Calculated properties

## Cr-for-Se substitution in a freestanding 2H-phase MoSe2 monolayer
r2SCAN+rVV10 results
stable charge state at midgap Fermi level: 0.00 e

## W-for-Mo substitution in a freestanding 2H-phase MoTe2 monolayer
HSE06 results
stable charge state at midgap Fermi level: 0.00 e
only thermodynamically stable charge state: 0.00 e

## Hf-for-W substitution in a freestanding 2H-phase WSe2 monolayer
r2SCAN+rVV10 results
stable charge state at midgap Fermi level: -1 e

## CH2 substituting for S in freestanding monolayer 2H-WS2
dielectric-dependent range-separated hybrid r2SCAN results
stable charge state at midgap Fermi level: 0.00 e
only thermodynamically stable charge state: 0.00 e